Computed values

| formula | case | functional | remark | distance from the attacked Ta to the leaving N [Å] | distance from the attacked Ta to the molecule's attacking H [Å] | distance from the molecule's attacking H to the transferred H [Å] | distance from the leaving N to the transferred H [Å] |
|---|---|---|---|---|---|---|---|
| amorphous Ta3N5 | reaction Ta-N + H2 → Ta-H + H-N of one molecule with one Ta-N bond, at one 2.2 Å bond picked for a low transition state and for a low product, with the attacked Ta bonded to 6 N, and the leaving N to 3 Ta at angles of 94° and 172° to the bond, with the molecule beside it, before it reacts | r2SCAN+rVV10 | a learned potential made the glass | 2.23 | 3.24 | 0.77 | 2.66 |